When RbMg4Sb3 (R-3m) is calculated with DFT-PBEsol (remark: without LO-TO splitting), the highest zone-center phonon frequency is 303 cm⁻¹. When rhombohedral Ga4N2PAs (R3m) (lattice parameters set to Al4N2PAs values) is calculated with DFT-PBEsol (remark: without LO-TO splitting), the highest zone-center phonon frequency is 625 cm⁻¹.